DFT results

r2SCAN+D3(BJ) run on Sb2Se2Te (space group R3m, no. 160), Bi at the Te position (Bi_{Te}), 14.3% Bi finished: a-axis lattice constant = 4.106 angstrom, cell length c = 29.64 angstrom, ⟨dNN⟩ (dopant site, 3-fold coordination) = 2.992 angstrom, atomic volume change ΔΩ/Ω0 = 0.213 %
GGA-PBE run on PbGe2Si3C6 (space group P31m, no. 157) finished: theoretical band gap = 1.72 eV
r²SCAN run on wurtzite gallium arsenide (11-20) surface (space group P63mc, no. 186), 4.0 Å film finished: E_vac − E_VBM = 5.76 eV; vs experiment: GaAs (F-43m): ionisation energy = 5.47 eV (vacuum-cleaved surface)
LDA run on lithium thiogallate (11-20) surface (space group P3m1, no. 156), 3.8 Å film finished: conduction band minimum below the vacuum level = 3.45 eV
GGA-PBEsol run on Si5GeP6, sheet finished: ΔE_mix vs. isostructural 2D GeP and 2D SiP = 4.341 meV atom⁻¹
GGA-PBEsol run on Ti2SiGe, (100) film, about 7 Å thick (on the ordered crystal's own axes), with V for the outermost Ti finished: mean nearest-neighbour distance = 2.462 angstrom, distance between the outermost atomic planes = 5.859 angstrom, shortest interatomic distance between a substituted site and the remainder of the film = 2.414 angstrom
LDA run on HfNbC2 (space group P4/mmm), (110) surface, 4.5 Å film finished: work function = 3.55 eV
LDA run on Ag5Pb2O6 (space group P-31m) finished: N(E) within ~0.4 eV of EF = 0.109 states/eV per atom
GGA-PBE run on NbMoN2 (11-20) surface (space group P63/mmc, no. 194), 4.3 Å film finished: γ_surf = 2.46 J m⁻²
PW91 run on TiSi2C3 (space group I-4m2, no. 119), neutral Ti vacancy (V_{Ti}), 54-atom cell, from the pure elements (remark: doubtful: it includes the strain energy of another functional's geometry) finished: energy of formation = 6.76 eV
GGA-PBEsol run on SnSi4C5 (space group R3m), P substituting for C (site 4 of 5), 1 in 20 finished: a-axis lattice constant = 3.206 angstrom, cell length c = 39.52 angstrom, ⟨dNN⟩ (dopant site, 4-fold coordination) = 2.192 angstrom, atomic volume change ΔΩ/Ω0 = 2.852 %
HSE06@PBE run on ordered Sn0.5Ge0.5Se (space group P21/m, no. 11), two-dimensional (2D) nanosheet, 2 layers finished: theoretical minimum direct band gap = 1.341 eV
GGA-PBEsol run on HfWFe4 (space group P63mc) (remark: doubtful) finished: mean atomic volume = 12.4 Å3/atom
EAM (force field) run on Co2NiFe (space group P4/mmm, no. 123) finished: incompressibility = 161 GPa
LDA run on In6AsSb5 (space group P-4m2), neutral In vacancy (site 1 of 3), 24-atom cell, from the pure elements (remark: doubtful: it includes the strain energy of another functional's geometry) finished: energy of formation = 3.28 eV
GGA-PBEsol run on Ru2Pt (110) surface (space group C2/m, no. 12), 7.8 Å film finished: N(E) within ~0.2 eV of EF = 1.462 states/eV per atom